Crystal, Symmetry, Method, Remark, Mixing energy relative to Ti4PdCu and Ti4PdCo in the Cmmm structure [meV per atom]
Ti8Pd2CoCu, C2/m, OFR2, doubtful: it includes the strain energy of another functional's geometry, 5.973